Task: estimate the HSE12s result for BaSrAl4S4Se4 in C222.
Answer: longitudinal sound speed in the polycrystalline material 4.170 km s⁻¹, shear sound speed (polycrystalline) 2.394 km s⁻¹ and θD^el 265.7 K

Task: estimate the DFT (PBEsol) result for Sc3AlAsS3 in Immm.
Answer: longitudinal sound speed in the polycrystalline material 6.419 km s⁻¹, shear sound speed (polycrystalline) 3.615 km s⁻¹ and θD^el 458.6 K

Q: What does DFT (PBEsol) give for Ti2TaCN2 in Imm2?
A: The longitudinal sound speed in the polycrystalline material is 8.049 km s⁻¹, the shear sound speed (polycrystalline) is 4.770 km s⁻¹ and the θD^el is 732.1 K.

Q: What does DFT (PBEsol) give for CuAgB2S2Se2 in C2?
A: The longitudinal sound speed in the polycrystalline material is 5.289 km s⁻¹, the shear sound speed (polycrystalline) is 2.574 km s⁻¹ and the θD^el is 341.1 K.

Task: estimate the PET-OMat-S (machine-learned potential) result for VCoGe in F-43m.
Answer: longitudinal sound speed in the polycrystalline material 6.036 km s⁻¹, shear sound speed (polycrystalline) 3.212 km s⁻¹ and θD^el 443.6 K

Task: estimate the DFT (PBEsol) result for Fe5CoAl3Si3 in Imm2.
Answer: longitudinal sound speed in the polycrystalline material 8.031 km s⁻¹, shear sound speed (polycrystalline) 4.640 km s⁻¹ and θD^el 696.9 K

Task: estimate the DFT (PBEsol) result for Zr2VN3 in Amm2.
Answer: longitudinal sound speed in the polycrystalline material 8.109 km s⁻¹, shear sound speed (polycrystalline) 4.633 km s⁻¹ and θD^el 692.1 K

Task: estimate the DFT (PBEsol) result for La2Ag3Si in Pmm2.
Answer: longitudinal sound speed in the polycrystalline material 3.711 km s⁻¹, shear sound speed (polycrystalline) 1.858 km s⁻¹ and θD^el 218.2 K

Q: What does SevenNet-0 (machine-learned potential) give for Pb6HfO8 in Fm-3m?
A: The longitudinal sound speed in the polycrystalline material is 3.649 km s⁻¹, the shear sound speed (polycrystalline) is 1.865 km s⁻¹ and the θD^el is 234.8 K.

Task: estimate the PET-MAD-S 1.6 (machine-learned potential) result for RbCsS in F-43m.
Answer: longitudinal sound speed in the polycrystalline material 2.728 km s⁻¹, shear sound speed (polycrystalline) 1.369 km s⁻¹ and θD^el 131.2 K

Task: estimate the DFT-LDA result for Cs2KAl3Bi3H3 in R3.
Answer: longitudinal sound speed in the polycrystalline material 3.151 km s⁻¹, shear sound speed (polycrystalline) 1.838 km s⁻¹ and θD^el 202.6 K

Task: estimate the DFT (PBEsol) result for Ti3NiPd2Ge3 in Amm2.
Answer: longitudinal sound speed in the polycrystalline material 5.842 km s⁻¹, shear sound speed (polycrystalline) 3.089 km s⁻¹ and θD^el 420.2 K

Task: estimate the hybrid DFT (HSE06) result for TaNbPt8 in P4/m.
Answer: longitudinal sound speed in the polycrystalline material 4.495 km s⁻¹, shear sound speed (polycrystalline) 2.165 km s⁻¹ and θD^el 290.9 K

Q: What does DFT (PBEsol) give for Nb10GaGe in C2/m?
A: The longitudinal sound speed in the polycrystalline material is 5.345 km s⁻¹, the shear sound speed (polycrystalline) is 2.427 km s⁻¹ and the θD^el is 316.7 K.

Task: estimate the MACE-MPA-0 (machine-learned potential) result for RbKNaBi in F-43m.
Answer: longitudinal sound speed in the polycrystalline material 2.533 km s⁻¹, shear sound speed (polycrystalline) 1.355 km s⁻¹ and θD^el 135.2 K

Q: What does DFT (PBEsol) give for La4BiSbO4 in Cmmm?
A: The longitudinal sound speed in the polycrystalline material is 3.989 km s⁻¹, the shear sound speed (polycrystalline) is 2.184 km s⁻¹ and the θD^el is 256.8 K.

Task: estimate the DFT (PBEsol) result for RuNiCuAl3 in Amm2.
Answer: longitudinal sound speed in the polycrystalline material 6.143 km s⁻¹, shear sound speed (polycrystalline) 3.251 km s⁻¹ and θD^el 460.2 K

Q: What does DFT (PBEsol) give for vanadium tetraphosphide in C2/m?
A: The longitudinal sound speed in the polycrystalline material is 8.336 km s⁻¹, the shear sound speed (polycrystalline) is 5.106 km s⁻¹ and the θD^el is 678.3 K.

Task: estimate the DFT (PBEsol) result for Fr2MnCdBrCl5 in Cm.
Answer: longitudinal sound speed in the polycrystalline material 2.111 km s⁻¹, shear sound speed (polycrystalline) 1.036 km s⁻¹ and θD^el 111.3 K

Task: estimate the DFT (PBEsol) result for Hf2Zr4B3C in C2 (remark: doubtful: it relaxed to a cell whose proportions differ from the given one's by over 8%).
Answer: longitudinal sound speed in the polycrystalline material 5.691 km s⁻¹, shear sound speed (polycrystalline) 3.245 km s⁻¹ and θD^el 425.3 K

Q: What does DFT (r2SCAN) give for Eu2PdPtGe6 in Amm2?
A: The longitudinal sound speed in the polycrystalline material is 3.968 km s⁻¹, the shear sound speed (polycrystalline) is 1.996 km s⁻¹ and the θD^el is 245.0 K.

Q: What does PET-MAD-S 1.6 (machine-learned potential) give for MgYCu2 in Fm-3m?
A: The longitudinal sound speed in the polycrystalline material is 4.315 km s⁻¹, the shear sound speed (polycrystalline) is 2.243 km s⁻¹ and the θD^el is 283.7 K.

Q: What does DFT (PBEsol) give for MnFe2Ni in I4/mmm (remark: doubtful)?
A: The longitudinal sound speed in the polycrystalline material is 6.438 km s⁻¹, the shear sound speed (polycrystalline) is 3.784 km s⁻¹ and the θD^el is 567.2 K.

Task: estimate the hybrid DFT (HSE06) result for Sc4PAsBiSb in P2/m.
Answer: longitudinal sound speed in the polycrystalline material 5.075 km s⁻¹, shear sound speed (polycrystalline) 2.918 km s⁻¹ and θD^el 341.4 K